At the LAK on r2SCAN+rVV10 geometries level, Te-substituted 2H-MoS2 (P63/mmc, 6.25% of the S sublattice, 2.3×10²¹ dopants/cm³) (layered crystal in bulk form, neutral dopant superlattice, r2SCAN+rVV10 cell parameters of the undoped host, SOC excluded) (remark: not checked against measurements) shows an energy of the conduction valley at K relative to the band edge (undoped host) of 0.039 eV and a change on doping in the energy of the conduction valley at K relative to the band edge of 0.147 eV.
At the LAK on r2SCAN+rVV10 geometries level, 2H-MoS2 (P63/mmc) with F on 6.25% of the S sites (2.3×10²¹ cm⁻³) (bulk layered crystal, periodic array of neutral dopants, at the undoped r2SCAN+rVV10 lattice, site symmetry m, no spin-orbit coupling) (remark: not checked against measurements; another form is close in energy, and other methods may prefer it) shows a magnetic moment per dopant of 1 μB, a magnetic moment on F of 0.05 μB and a magnetic moment on F's neighbors of 0.98 μB.
At the RPBE ΔSCF on r2SCAN+rVV10 geometries level, a C atom (in a molecule with no bond to the surface; bonded to 3 H and N; C-N 1.44 Å; one of 8 alike) of intact adsorbed Ta(NMe2)5 on clean (110) surface of NiAl (surface coverage 1.08 nm⁻²) (remark: its lab check passed, but had no case like this) shows a core-level C 1s binding energy (from the Fermi level, calibrated to one measured line) of 284.80 eV.
According to r2SCAN ΔSCF on r2SCAN+rVV10 geometries, a Br atom (no bond to the surface; accepting 2 H bonds from N) of reacted HBr (split into Br (with no bond to the surface) and H (on N)) on α-cristobalite SiO2(101) surface with 4.9 NH2 groups per nm² (surface coverage 0.61 nm⁻²) (remark: its lab check passed, but had no case like this; one of several forms of this termination; the surface is metastable, as it has a lower form; other products may be lower) has a core-level Br 3d5/2 binding energy (from the vacuum level of the adsorbate-free surface, calibrated to one measured line) of 71.44 eV.
According to DFT (r2SCAN), (111) cleavage of Nb (Im-3m) (split where the atomic layer spacing is 0.95 Å) (remark: not checked against measurements; r2SCAN probably overstates the clean faces' magnetism) has a relaxed work of separation (both faces together, in the 1×1 cell) of 5.02 J/m², a rigid work of separation (both faces together, unrelaxed) of 5.58 J/m², a peak traction (in rigid separation) of 30.1 GPa, an opening at the peak traction of 0.87 Å and a rigid work of separation per broken bond of 0.55 eV.
According to rev-vdW-DF2 on r2SCAN+rVV10 geometries, the reaction Si-O + NH3 → Si-NH2 + H-O of one molecule with one Si-O bond in non-crystalline ZrSiO4 (one scissile bond (1.64 Å, chosen for a low TS), attacked Si center bound to 4 O, leaving-group O to 1 Si and 2 Zr at 100° and 137° to the scissile bond) (remark: barely checked against measurements; a learned potential made the glass; other bonds change too; probably about 0.2 eV too low, to judge by coupled cluster on molecules; the search is unsure in glasses with a metal) has a transition-state energy (relative to the free gas and the empty glass) of 0.21 eV.
According to DFT (r2SCAN), an interstitial Fe impurity in hydrogenated silicon carbonitride dielectric (amorphous SiCN:H, [H] = 39 at.%) (in charge state -1, E_F = (E_VBM + E_CBM)/2, averaged over the most favourable site per cell) (remark: not checked against measurements; the glass is a bond-switching model) has a solution energy (against bulk Fe) of 2.61 eV and a solution energy (against a free Fe atom) of -2.02 eV.
At the TASK level, a Ge vacancy with added 2 H near the interface of pseudomorphic Si0.5Ge0.5 on Si(001) (3.5 Å from interface 1 on the Si0.5Ge0.5 side) (remark: one site in one model; shallow levels aren't counted) shows a stable charge with the Fermi level at the VBM of Si0.5Ge0.5 of 0.00 e and a stable charge with the Fermi level at the CBM of Si0.5Ge0.5 of -2 e.
At the detailed balance with unit sticking on rev-vdW-DF2 level, Al(CH3)Cl2(ads) on RuAl(110) with Al/Ru termination (remark: this method missed its lab check on binding energies) shows a log10 of the desorption rate constant in s⁻¹ (200 °C) of -4.7, a log10 of the desorption rate constant in s⁻¹ (300 °C) of -1.0 and a log10 of the desorption rate constant in s⁻¹ (400 °C) of 1.7.
At the r2SCAN+rVV10 level, a free-standing (010) film of 6 cation layers cut from polar orthorhombic (Pca21) ZrO2 (polar axis c, 2×1 cell, bare, doped with 1 Sr for Zr and 1 O vacancy per 54 Å² cell, dopants in the middle layers) (remark: not checked against measurements) shows a mean effective coordination number of Sr of 7.2, a mean bond length of Sr of 2.477 Å, a mean Bader charge of Sr of 1.60 e, a shortest distance from Sr to O vacancy of 4.07 Å and a mean change in the bond vectors far from the dopants of 0.12 Å.
At the ωB97X-D3(BJ) level, gaseous Ti(N(CH3)2)2(HCOO)Cp shows a dipole moment of 1.35 D.
According to DD-PBE0 on HSE06 geometries, a defect pair of an O-site vacancy and a Li substitutional on Zn in zincite (ZnO) (charge 0, spin 1/2, about Cs symmetry, nucleus: O with 4 Zn at 1.94 to 1.99 Å, 1.94 Å from the atom with the most spin, mean of 2 alike, the higher in isotropic coupling's size of 2 such) (remark: this charge is never the stable one) has an isotropic ¹⁷O hyperfine coupling a of -26.0 MHz, an axial ¹⁷O hyperfine coupling b (A∥ = a + 2b) of -5.20 MHz, a quadrupole coupling eQVzz/h of ¹⁷O of -0.73 MHz and a net spin on the atom (in its Voronoi cell) of 0.035 electrons.